Calculated properties

compound, symmetry, method, remark, result
CaCuZn, C2/m, r²SCAN, -, minimum Cu–Cu interatomic distance 2.53 Å; closest Cu–Zn contact distance 2.53 Å; closest Ca–Cu contact distance 3.00 Å
Sc3Ru2Ge, P4/mmm, r²SCAN, "metallic, and in good metals electrons carry most of the heat", K/G 2.06; compressional wave velocity 5.71 km s⁻¹; transverse wave speed cT 3.10 km s⁻¹; average elastic wave velocity vm 3.46 km s⁻¹; T_Debye 401 K; minimum lattice thermal conductivity 1.0 W/m-K
TiNi3Zn2, P-3m1, r²SCAN, -, total magnetic moment per atom 0.01 Bohr magnetons per atom
Fr4FeSbCl12, P4/mmm, HSE, -, calculated band gap including spin-orbit coupling 1.81 eV